PBE gives tetragonal La4Pt5Bi (space group P4/m) (spin-restricted) a formation enthalpy of -1.07 eV per atom.
PBE predicts that orthorhombic MoMn2B2C (space group Cmmm) has a formation enthalpy of -0.35 eV per atom.
r²SCAN gives B-type promethium(III) oxide a formation enthalpy of -3.69 eV per atom.
r2SCAN+D4 predicts that NH4Se3F (space group P-1) has a formation enthalpy of -0.58 eV per atom.
r2SCAN+U gives cubic Rb2LiCeF6 (space group Fm-3m) a formation enthalpy of -3.55 eV per atom.
HSE06 predicts that K4HfSe4 (space group I-42m) has a formation enthalpy of -1.37 eV per atom.
r2SCAN+rVV10 gives tetragonal CaFeB (space group P4/nmm) a formation enthalpy of -0.14 eV per atom.
HSEsol gives tetragonal NaZnAs (space group P4/nmm) a formation enthalpy of -0.51 eV per atom.
PBE gives tetragonal Zr2AlSi2 (space group P4/mbm) a formation enthalpy of -0.66 eV per atom.
HSE06 gives monoclinic HgHf(PO4)2 (space group C2/m) a formation enthalpy of -2.43 eV per atom.
r²SCAN predicts that monoclinic Li2AlRhS4 (space group P2_1/m) has a formation enthalpy of -0.94 eV per atom.
HSE06 predicts that CsCuF4 (space group I4/mcm) has a formation enthalpy of -2.02 eV per atom.
r2SCAN+rVV10 gives tetragonal NaAgI2 (space group I-42d) a formation enthalpy of -0.80 eV per atom.
HSEsol gives monoclinic Li4Sr3Ge2N6 (space group C2/m) a formation enthalpy of -0.69 eV per atom.
PBE gives monoclinic Cs3Mn6Te8 (space group C2) a formation enthalpy of -0.48 eV per atom.
r²SCAN gives rhombohedral Lu2Sc3Cu5Ge5 (space group R3m) a formation enthalpy of -0.68 eV per atom.
PBE gives cubic magnesium tungsten oxide (space group F-43m) a formation enthalpy of -2.44 eV per atom. Experiment gives MgWO4 (P2/c) a formation enthalpy of -1518 kJ/mol.
r2SCAN+U gives Na6Ni3Sn7O20 (space group P-1) a formation enthalpy of -1.83 eV per atom.
r2SCAN+rVV10 gives tetragonal BaZnAsF (space group P4/nmm) a formation enthalpy of -2.14 eV per atom.
r²SCAN predicts that tetragonal LiRaSF (space group P4/nmm) has a formation enthalpy of -2.68 eV per atom.
r²SCAN gives K3Ca2Cm3S8 (space group R-3m) a formation enthalpy of -2.14 eV per atom.
r²SCAN predicts that orthorhombic CuPa2O6 (space group Cmce) has a formation enthalpy of -3.15 eV per atom.
r2SCAN+U gives triclinic Cr2V8O11 (space group P-1) a formation enthalpy of -2.16 eV per atom.
r²SCAN predicts that monoclinic RbAg3Se2 (space group C2/m) has a formation enthalpy of -0.52 eV per atom.
PBE gives cubic DyPtSb (space group F-43m) a formation enthalpy of -1.21 eV per atom.
r2SCAN+rVV10 predicts that Mg2Cd2TeS3 (space group Pmc21) has a formation enthalpy of -1.11 eV per atom.
r2SCAN+U predicts that tetragonal PbMn3O4 (space group I-42m) has a formation enthalpy of -1.71 eV per atom.
r2SCAN+U predicts that hexagonal molybdenum trifluoride (space group P6_3/mcm) has a formation enthalpy of -2.59 eV per atom.
r²SCAN predicts that hexagonal LuPdTl (space group P-62m) has a formation enthalpy of -0.66 eV per atom.
HSE06 gives Na2S2O7 (space group P1) a formation enthalpy of -1.66 eV per atom. In the lab, Na2S2O7 (P-1) shows a formation enthalpy of -1925.1 kJ/mol (298 K).
r²SCAN gives KIr2B2 (space group I4/mmm) a formation enthalpy of -0.34 eV per atom.
r²SCAN predicts that trigonal Au2BiI (space group P3m1) has a formation enthalpy of 0.03 eV per atom.